formula & symmetry & case & functional & remark & result & lab value \\
\hline
monoclinic SnHfSi$_2$O$_8$ & #12 & constrained to the SnGeSi$_2$O$_8$ lattice & r2SCAN50 & - & computed E$_g$ 9.17 eV & - \\
ceria (cerium(IV) oxide) & #225 & [110] axis strained uniaxially by +0.8% & HSE06+BSE & doubtful & E$_B$ of the lowest-lying direct exciton 0.418 eV; first bright exciton energy E$_X$ 3.224 eV; n(589 nm) with excitonic effects 2.732 & unstrained CeO2 (Fm-3m): refractive index 2.18 (at 550 nm) \\
tetragonal YSc$_3$Cu$_4$ & #123 & - & r2SCAN+rVV10 & - & average DOS within approximately ±0.2 eV of the Fermi level 0.608 states/eV per atom & - \\
tetragonal ordered LiIn$_{0.5}$Ga$_{0.5}$Se$_2$ & #82 & - & DFT (PBEsol) & - & second-order elastic constant C$_{13}$ 31.65 GPa; second-order elastic constant C$_{33}$ 50.75 GPa; second-order elastic constant C$_{44}$ 22.69 GPa; VRH Poisson's ratio 0.316; longitudinal acoustic velocity (polycrystalline average) 3.570 km s⁻¹; polycrystalline transverse sound velocity 1.852 km s⁻¹ & - \\